Simulation summary

Compound & Space group & System & Functional & Remark & Result \\
\hline
ZrTiTe$_{4}$ & P2/m & Ru$_{Ti}$ defect, site fraction 1/4 & optPBE-vdW & - & density of states N(E) averaged over approximately E$_{F}$ ± 0.4 eV 0.441 states/eV per atom \\
Hf3Zr4CN6 & P1 & - & HSE06 & - & density of states N(E) averaged over approximately E$_{F}$ ± 0.4 eV 0.252 states/eV per atom \\
MnPdCo3Ni3 & Pm & - & optB86b-vdW & doubtful: it includes the strain energy of another functional's geometry & mixing energy relative to MnPdNi$_{6}$ and MnPdCo$_{6}$ in the P$\bar{6}$m2 structure 20.04 meV/atom \\
NiRu$_{2}$Cu$_{2}$Al$_{5}$ & Cm & - & revTPSS & doubtful: it includes the strain energy of another functional's geometry & E$_{f}$ -0.3 eV/atom \\